DFT results

| Compound | Symmetry | Functional | Result |
|---|---|---|---|
| monoclinic CaV2P3O12 | C2, monoclinic | HSE06 hybrid DFT | calculated E_g^dir 1.76 eV |
| Na2NiRh2Se6 | C2/m | r2SCAN meta-GGA | convex hull distance ΔE_hull 20 meV atom⁻¹; cohesive energy 3.68 eV atom⁻¹; density ρ 5.48 g/cc |
| hexagonal CeCsTeS | P-6m2, hexagonal | r2SCAN+rVV10 | volume per atom 36 A^3/atom |
| trigonal bismuth scandium iridium oxide BiScIrO6 | P-31c, trigonal | r2SCAN meta-GGA | asymptotic Curie temperature -437 K |
| monoclinic Ag-Cd-In compound Ag2CdIn2 | C2/m, monoclinic | r2SCAN meta-GGA | volume per atom 22 A^3/atom |
| tetragonal zirconium gold arsenide Zr4AuAs | P4/mcc, tetragonal | r2SCAN meta-GGA | nearest-neighbour As–As distance 2.77 Å; nearest-neighbour Au–Au distance 2.77 Å; closest Zr–As contact distance 2.85 Å |
| orthorhombic lanthanum yttrium antimonide La2YSb3 | Immm, orthorhombic | HSE06 hybrid DFT | calculated E_g 0.0 eV |
| MgMnFeO4 | P4122 | r2SCAN+U shifted to the HSE06 gap | refractive index at 589 nm (E ⊥ c) 2.20; refractive index n in the crystallographic c direction at λ = 589 nm 1.98 |